crystal, space group, method, result
Li8CrO6, R-3, DFT (PBEsol), maximum local spin moment 1.946 Bohr magnetons
Cu3Au-type PbPt3, -, SevenNet-l3i5 (machine-learned potential), bulk modulus B 170 GPa